Crystal; Symmetry; Theory; Remark; Result
Sc4PdC2; Cmcm, No. 63; r²SCAN; -; "magnetic polarization J 0.15 T; P(EF) 50 %"
Li3Mg2F7; Cmc2_1, No. 36; r²SCAN; -; "minimum lithium–fluorine bond distance d_min 1.88 Å; minimum magnesium–fluorine bond distance d_min 1.95 Å"
K2NaTlP2; Ibam, No. 72; r2SCAN+rVV10; -; "electric field gradient Vzz at K -1.28 ×10²¹ V/m²; ηQ(K) 0.43; magnitude of CQ(K) 1.86 MHz; max. NQR freq. (K) 0.959 MHz; electric field gradient Vzz at Na 0.66 ×10²¹ V/m²; ηQ(Na) 0.32"
LaRu2AsN; Cmcm, No. 63; r²SCAN; -; "450 nm reflectance 48 %; 550 nm reflectance 53 %; 633 nm reflectance 54 %; 650 nm reflectance 53 %"
LaRhO3; Pnma; r²SCAN; -; E_form -2.4 eV/atom
Cs2Tl3Cl5; C2/m; r2SCAN+rVV10; -; "Cs 5p electron count per atom (filled states) 6.0; cesium 5p band centre (filled states only, valence band top at zero) -6.87 eV; Tl 6s electron count per atom (filled states) 1.9; thallium 6s band centre (filled states only, valence band top at zero) -3.31 eV; Tl 6p electron count per atom (filled states) 0.8; Cl 3p electron count per atom (filled states) 5.6"
MoCr4Ir; F-43m, No. 216; r²SCAN; -; "ε″ (interband, 0.5 eV) 125; ε″ (interband, 0.75 eV) 87; ε″ (interband, 1 eV) 59; ε″ (interband, 1.25 eV) 55; ε″ (interband, 1.5 eV) 53; ε″ (interband, 2 eV) 47"
C14H14N4S4; C2/c, No. 15; r2SCAN+rVV10; -; "minimum carbon–hydrogen bond distance d_min 1.08 Å; minimum carbon–nitrogen bond distance d_min 1.30 Å; minimum C–C interatomic distance 1.39 Å; minimum carbon–sulfur bond distance d_min 1.73 Å"
Ba2BiO4; I4/mmm, No. 139; r²SCAN; metallic, and in good metals electrons carry most of the heat; "K/G 2.06; longitudinal wave speed cL 4.78 km/s; shear wave velocity 2.60 km/s; average speed of sound 2.90 km/s; Debye temperature 327 K; minimum lattice thermal conductivity 0.80 W/(m·K)"
Ru3Rh6Pt2; P-1, No. 2; HSE06; -; theoretical band gap 0.0 eV
Ba2AuGa2; C2/c, No. 15; r²SCAN; -; "electric field gradient Vzz at Ba 9.48 ×10²¹ V/m²; ηQ(Ba) 0.95; magnitude of CQ(Ba) 54.1 MHz; max. NQR freq. (Ba) 30.8 MHz; electric field gradient Vzz at Ga 4.19 ×10²¹ V/m²; ηQ(Ga) 0.83"
Mg2MnGaN4; Pmn2_1, No. 31; r²SCAN; -; E_form -0.6 eV/atom
Sc2Pd3Si; P6_3/mmc, No. 194; r²SCAN; -; "average QTAIM charge of Sc 1.60 e; average QTAIM charge of Pd -1.04 e; average QTAIM charge of Si -0.06 e"
BaPd2P2; P4/mmm, No. 123; r²SCAN; -; "CIELAB lightness L* 63; a* value 0.00; CIE b* -1; C* value in CIELAB color space 1"
KZnMoF6; Imma, No. 74; r2SCAN+U; -; asymptotic Curie temperature -1.9 K
MnTeS; F-43m, No. 216; r2SCAN shifted to the HSE06 gap; -; "α_direct at λ = 589 nm 46 per μm; maximum theoretical PV efficiency for a 0.5-micrometer-thick absorber (direct absorption only) 6.8 %"